Simulation summary

KWOF5 (space group I4mm)
functional: DD-r2SCANH with spin-orbit coupling
offset of the lowest direct gap above the band gap computed with DD-r²SCANH: 0.00 eV